Simulation summary

KLiTa₂O₆ in R3, rhombohedral, -1.2% biaxial strain in the (0001) plane by CHGNet 0.3.0 (machine-learned potential) -> average volume per atom 12.7 A^3/atom